CaAuPb (F-43m, cubic) by r2SCAN => calculated density 8.94 g/cm³, E_coh per atom 3.43 eV/atom, DOS(E_F) 0.675 per eV per atom
KRh2As2 (I4/mmm) by r2SCAN => calculated density 6.11 g/cm³, E_coh per atom 4.20 eV/atom, DOS(E_F) 0.29 per eV per atom
Re2OsAl4Si2 (P4/mmm) by r2SCAN => calculated density 9.85 g/cm³, E_coh per atom 5.75 eV/atom
KAuS (Cmcm, orthorhombic) by r²SCAN+rVV10 => calculated density 5.64 g/cm³, formation energy with respect to competing phases -22 meV/atom, E_coh per atom 3.45 eV/atom
scheelite-type hafnium silicate (I4_1/a, tetragonal) by r2SCAN => calculated density 7.74 g/cm³, formation energy with respect to competing phases 71 meV/atom; vs measured: density 7.76 g/cm³ (scheelite type)
MgMnO3 (R-3) by r2SCAN => calculated density 4.39 g/cm³, formation energy with respect to competing phases -15 meV/atom, E_coh per atom 5.15 eV/atom
YPt2Si (Pnma) by r2SCAN => calculated density 12.07 g/cm³, formation energy with respect to competing phases -3 meV/atom, E_coh per atom 6.28 eV/atom, DOS(E_F) 0.37 per eV per atom
Tl2AgTaS4 (C2/c, monoclinic) by r²SCAN+rVV10 => calculated density 6.41 g/cm³, formation energy with respect to competing phases 5 meV/atom, E_coh per atom 4.28 eV/atom
K3AsTe4 (Pnma) by r²SCAN+rVV10 => calculated density 3.79 g/cm³, formation energy with respect to competing phases 53 meV/atom, E_coh per atom 2.72 eV/atom
silver copper sulfide (AgCuS) (P2_1/m, monoclinic) by r2SCAN => calculated density 6.77 g/cm³, formation energy with respect to competing phases 98 meV/atom, E_coh per atom 3.33 eV/atom, DOS(E_F) 0.35 per eV per atom; vs measured: AgCuS (stromeyerite, Cmcm): density 6.33 g/cm³ (calculated from X-ray cell)
Ba3W2O6N2 (R-3m, rhombohedral) by r2SCAN => calculated density 6.71 g/cm³, E_coh per atom 6.16 eV/atom
LaNi2Al2 (I4/mmm, tetragonal) by r2SCAN => calculated density 5.72 g/cm³, formation energy with respect to competing phases 114 meV/atom, E_coh per atom 4.56 eV/atom, DOS(E_F) 0.88 per eV per atom
strontiofluorite (strontium fluoride) by PBE => calculated density 4.15 g/cm³, E_coh per atom 5.24 eV/atom; vs measured: density 4.21 g/cm³, cohesive energy 367.1 kcal/mol
HfCrC (P4/nmm, tetragonal) by r2SCAN => calculated density 10.29 g/cm³, E_coh per atom 6.45 eV/atom, DOS(E_F) 0.08 per eV per atom
CaMg2Sb2 (P-3m1) by PBE => calculated density 3.83 g/cm³, E_coh per atom 2.78 eV/atom; vs measured: density 3.95 g/cm³ (Al2CaSi2 type, direct density measurement)
TlPbO(NO2) (C2/m, monoclinic) by PBEsol => calculated density 7.31 g/cm³
SrLaAsTe (P4/mmm) by r²SCAN+rVV10 => calculated density 5.43 g/cm³, E_coh per atom 4.75 eV/atom
La2CoN (P-3m1) by r2SCAN => calculated density 6.52 g/cm³, formation energy with respect to competing phases 75 meV/atom, E_coh per atom 5.07 eV/atom, DOS(E_F) 0.56 per eV per atom
BaCu2As2 (I4/mmm) by LDA => calculated density 7.19 g/cm³, DOS(E_F) 0.45 per eV per atom
ZnAl2S4 (Fd-3m) by r2SCAN => calculated density 3.27 g/cm³, formation energy with respect to competing phases -27 meV/atom, E_coh per atom 4.13 eV/atom; vs measured: density 3.3 g/cm³ (spinel, experimental density)
Na2MgSnS4 (I-42m, tetragonal) by r2SCAN => calculated density 2.54 g/cm³, formation energy with respect to competing phases 66 meV/atom, E_coh per atom 3.50 eV/atom
α-cesium monoantimonide by r2SCAN => calculated density 4.38 g/cm³, formation energy with respect to competing phases -39 meV/atom, E_coh per atom 2.23 eV/atom; vs measured: density 4.58 g/cm³ (X-ray)
Na4MgMn3As4 (P-42m) by PBE => calculated density 3.84 g/cm³, formation energy with respect to competing phases 31 meV/atom, E_coh per atom 2.89 eV/atom
CsMoF6 (C2/m, monoclinic) by PBE => calculated density 3.47 g/cm³, formation energy with respect to competing phases -74 meV/atom, E_coh per atom 4.45 eV/atom
BaSiH6 (C2/c, monoclinic) by PBE => calculated density 3.20 g/cm³, formation energy with respect to competing phases -51 meV/atom, E_coh per atom 2.75 eV/atom
Zn2AlSi2N5 (C2221) by PBE => calculated density 4.48 g/cm³, formation energy with respect to competing phases 14 meV/atom, E_coh per atom 4.98 eV/atom
potassium manganate (K2MnO4) (Pnma, orthorhombic) by r²SCAN+U => calculated density 2.86 g/cm³, formation energy with respect to competing phases -6 meV/atom; vs measured: density 2.8 g/cm³ (296 K)
barium nickel vanadate (BaNi2V2O8) (R-3, rhombohedral) by r²SCAN+rVV10 => calculated density 5.03 g/cm³, E_coh per atom 5.86 eV/atom
Na15U2P3 (R-3m, rhombohedral) by r2SCAN => calculated density 2.13 g/cm³, formation energy with respect to competing phases 64 meV/atom, E_coh per atom 2.16 eV/atom, DOS(E_F) 0.54 per eV per atom
lithium manganese(III) oxide (LiMnO2) (P2_1/c, monoclinic) by PBEsol => calculated density 4.50 g/cm³; vs measured: LiMnO2 (orthorhombic, Pmmn): density 4.2 g/cm³
MgMnVTe3 (Pmmn) by r2SCAN => calculated density 5.76 g/cm³, formation energy with respect to competing phases 42 meV/atom, E_coh per atom 3.46 eV/atom
Sr2CrWO6 (I4/m, tetragonal) by r²SCAN+U+rVV10 => calculated density 6.69 g/cm³, formation energy with respect to competing phases 72 meV/atom